compound  system  theory  remark  proton diffusivity relative to that of the deuteron at 100 °C  proton diffusivity relative to that of the deuteron at 200 °C  proton diffusivity relative to that of the deuteron at 300 °C  proton diffusivity relative to that of the deuteron at 400 °C
H interstitial in low-density amorphous InGaZnO₄ (5.53 g/cm³)  simulation cell of 168 atoms, sample ID 1  r²SCAN + transition-state theory  a learned potential made the glass; not checked against measurements  1.9  1.5  1.4  1.3